* PdNiAu6 (I4/mmm), (100) surface, 4.0 Å film: r2SCAN (remark: doubtful) surface energy 1.2 J/m²
* Ti₄In (010) surface (Immm, #71), 3.9 Å film: PBEsol surface energy 1.8 J/m²
* Ca5Ag4Zn (P4/mmm), (101) surface, 14.3 Å film: HSE06 (remark: doubtful: it includes the strain energy of another functional's geometry) surface energy 0.8 J/m²
* ordered In₀.₅Al₀.₅N (100) surface (Pna2₁, #33), 8.6 Å film: LDA (remark: doubtful: it includes the strain energy of another functional's geometry) surface energy 2.0 J/m²
* K₃OBr (100) surface (P4/mbm, #127), 10.9 Å film: PBEsol surface energy 0.3 J/m²
* NiCu₄Al₂ (010) surface (Cm, #8), 5.4 Å film: r2SCAN surface energy 1.8 J/m²
* La3Ag4Sn2Ge2 (C2/m), (110) surface, 19.4 Å film: r2SCAN+SOC (remark: doubtful: it includes the strain energy of another functional's geometry) surface energy 1.1 J/m²
* NiCuAl₄ (101̄0) surface (P3̄m1, #164), 9.8 Å film: MS0 (remark: doubtful: it includes the strain energy of another functional's geometry) surface energy 1.1 J/m²
* Mg₂NiAg (110) surface (Fm3̄m, #225), 6.7 Å film: PBEsol surface energy 1.1 J/m²
* Mg₆Ir₂Ag (112̄0) surface (P3̄m1, #164), 9.1 Å film: HSE06 (remark: doubtful: it includes the strain energy of another functional's geometry) surface energy 1.1 J/m²
* LaSc₂Ni (110) surface (P4/mmm, #123), 11.4 Å film: PBEsol surface energy 1.1 J/m²
* YScAu₂Ga₂ (112̄0) surface (P3̄m1, #164), 8.8 Å film: r2SCAN+SOC surface energy 1.6 J/m²
* Li₂CaI₄ (110) surface (C2/m, #12), 8.6 Å film: LAK (remark: doubtful: it includes the strain energy of another functional's geometry) surface energy 0.2 J/m²
* Mg4CuZn (I422), (100) surface, 6.5 Å film: mBEEF (remark: doubtful: it includes the strain energy of another functional's geometry) surface energy 1.0 J/m²
* In₂SnMoO₈ (010) surface (Cmmm, #65), 10.4 Å film: WC surface energy 0.4 J/m²
* SrIn2SnO6 (R-3), (11-20) surface, 11.1 Å film: HSE06 surface energy 1.1 J/m²
* BaCaFeN2 (C2/m), (010) surface, 4.9 Å film: PBEsol+SOC (remark: not the ground state; doubtful: it includes the strain energy of another functional's geometry) surface energy 0.6 J/m²
* Ti₅Ru₄Cu (101) surface (P4/m, #83), 11.1 Å film: r2SCAN surface energy 2.7 J/m²
* delta′-Ti₂N (101) surface, 14.9 Å film: SG4 (remark: doubtful: it includes the strain energy of another functional's geometry) surface energy 2.7 J/m²
* CsHg2GaTe4 (I222), (001) surface, 18.9 Å film: r2SCAN+D4+SOC (remark: doubtful: it includes the strain energy of another functional's geometry) surface energy 0.2 J/m²
* Ba2SrS3 (Immm), (010) surface, 9.3 Å film: HSEsol+SOC (remark: doubtful: it includes the strain energy of another functional's geometry) surface energy 0.4 J/m²
* Cd₃ZnS₃Se (010) surface (Cm, #8), 10.2 Å film: HSE06 surface energy 0.3 J/m²
* CsMnBr₃ (101̄0) surface (P6₃/mmc, #194), 19.6 Å film: r2SCAN (remark: not the ground state) surface energy 0.1 J/m²
* fluorite PaO₂ (110) surface, 7.6 Å film: r2SCAN+SOC (remark: doubtful: it includes the strain energy of another functional's geometry) surface energy 1.5 J/m²